Formula & Space group & Theory & Theoretical density [g/cm³] & Decomposition energy ΔE$_d$ (compound minus competing phases) [meV atom⁻¹] & E$_{coh}$ [eV atom⁻¹] \\
\hline
NaBaLaTe$_3$ & Cmcm, No. 63 & PBE & 5.11 & 94 & 3.86 \\